Calculated properties

compound & symmetry & system & theory & remark & net spin moment of the cell [μB] & largest spin moment on one atom [μB] \\
\hline
Al$_7$P$_3$As$_3$Sb & Imm2 & neutral phosphorus vacancy (V$_{\mathrm{P}}$) (site 2 of 3), 28-atom cell & TPSS & doubtful & 0.092 & 0.007 \\
NiSe2O5 & C2/c & Ga substituting for Ni, 1 in 4 & r2SCAN & - & 1 & 1.705 \\
Al$_3$Sc$_3$N$_2$O$_6$ & C2/m & substitutional tin on the scandium site (Sn$_{\mathrm{Sc}}$) (4-fold site), 1 in 6 & r2SCAN+rVV10 & doubtful: the moment doesn't fit the electron count, so bands are partly filled on this k-mesh & 0.875 & 0.141 \\
Bi6TeO12 & R-3 & P substituting for O (next to 1 Te), 1 in 24 & r2SCAN+D3(BJ)-ATM & - & 1 & 0.469 \\